Computed values

Calculations on CH3C(CH)CHC(CH)CH3* + O* → CH3C(C)CHC(CH)CH3* + OH* on Ru(10-15) with RPBE//rev-vdW-DF2 (remark: not checked against measurements) yield a reaction energy for separately adsorbed reactants and products of 0.05 eV. Calculations on CCCCC* formation from the C5* ring on Mo(110) (ring-C5: a ring of bare carbon atoms) with RPBE//rev-vdW-DF2 (remark: not checked against measurements) yield a reaction energy for separately adsorbed reactants and products of -1.28 eV.